We ran HSE06 on the (Mg_{Hf}–Cu_{i}) defect complex in monoclinic hafnia (charge +2, spin 1/2, about C1 symmetry, nucleus: O with 3 Hf at 2.05 to 2.14 Å, 2.64 Å from the atom with the most spin) and found that its ¹⁷O principal hyperfine coupling constant (smallest in magnitude) is 2.00 MHz, its ¹⁷O principal hyperfine coupling constant (middle by magnitude) is 2.42 MHz, its principal component of A(¹⁷O) with the largest absolute value is -38.7 MHz and its core contribution to the ¹⁷O Fermi contact term is 11.5 MHz.